crystal  symmetry  system  theory  defect's deepest level, from the nearer band edge [eV]  defect's acceptor level, above the valence-band top [eV]  defect's classical barrier to capture [eV]
RbZn3GaS5  P2221  P on S's site  r2SCAN, against HSE06's band edges  0.67  0.67  0.76